- PuSb (plutonium antimonide) (P4/mmm): r²SCAN+rVV10 position of the reflectivity dip 450 nm, reflectance at the dip 34 %
- ZrTi2Fe9 intermetallic (R-3m): r²SCAN with spin–orbit coupling MCA constant -0.51 MJ/m³, magnetocrystalline anisotropy energy -0.058 meV per magnetic atom, spin magnetisation 1.27 T